Calculated properties

Task: estimate the r2SCAN meta-GGA result for NbWRu2Rh2 in Imm2 (on the lattice of NbWRu2Co2).
Answer: mean nearest-neighbour (NN) spacing 2.548 angstrom and average of the 6 shortest interatomic distances from the Rh site 2.423 angstrom

Task: estimate the r2SCAN meta-GGA result for Ni9CrSc2 in P4/mmm.
Answer: E_form -0.23 eV per atom